DFT results

[GGA-PBE] Ir₂Cu₃Al₃ (space group P6̄m2, no. 187), under an applied pressure of 4 GPa: volume = 14.5 Å³ per atom
[GGA-PBEsol] SiTi (space group Fm3̄m, no. 225), (001) biaxial strain, ε = -1.5%: volume = 15.6 Å³ per atom
[GGA-PBEsol] Ta₃W₂C₅ (space group C2/m, no. 12): volume = 10.7 Å³ per atom
[SevenNet-l3i5 (machine-learned potential)] GaAl₂N₃ (space group P3̄m1, no. 164), (0001) biaxial strain, ε = +1.2%: volume = 9.0 Å³ per atom